{"compound": "LaNiB3O7", "space_group": "Cmme", "system": "(001) surface, ending in half a plane of B over 2 B and 5 O", "method": "r²SCAN+U", "surface formation energy [J m-2]": 1.6}
{"compound": "TlBiS2", "space_group": "R-3m", "system": "Pb on Tl's site", "method": "r²SCAN+rVV10 with HSE06 band edges", "(+/0) level relative to the valence band maximum [eV]": 0.83, "(+/0) level's depth below the conduction band minimum [eV]": 0.00}
{"compound": "Al2SiTe", "space_group": "I-42d", "system": "(110) slab, Al-terminated, with SiTe beneath, from the bulk band edges", "method": "r²SCAN+rVV10", "ionisation energy [eV]": 5.2}
{"compound": "AuAsOS", "space_group": "P21", "system": "N atom occupying an O lattice site, site 2a at 0.3 0.63 0.62, in the growth that favours it most", "method": "r²SCAN with HSE06 band edges", "remark": "further charges may be stable", "defect formation energy at the valence band maximum (q = 0) [eV]": 2.73, "defect formation energy at the valence band maximum (q = -1) [eV]": 3.75}
{"compound": "Cs2AgCl3", "space_group": "Pnma", "system": "(012) slab, Cs-terminated, with AgCl2, Cs and Cl beneath, from the bulk band edges", "method": "r²SCAN+rVV10", "E_vac − E_CBM [eV]": 1.9}
{"compound": "LiCaGaN2", "space_group": "P21/c", "system": "(100) slab, LiGa-terminated, with N beneath, from the bulk band edges", "method": "HSE06", "E_vac − E_CBM [eV]": 0.6}
{"compound": "PdGe0.5Si0.5", "space_group": "Pnma", "system": "random alloy", "method": "r2SCAN", "ΔE_f [eV per atom]": -0.5}
{"compound": "stannite-type Cu2CdSiTe4", "system": "Ni atom occupying a Cu lattice site", "method": "r²SCAN+rVV10 with HSE06 band edges", "zero-phonon line energy E_ZPL for capture of an electron by the defect with charge +1 [eV]": 0.93, "lattice relaxation energy for electron capture by the +1 charge state [eV]": 0.07, "E_em (radiative e⁻ capture, initial charge +1) [eV]": 0.85, "300 K emission peak width (FWHM) for capture of a CBM electron by the +1 charge state [eV]": 0.15}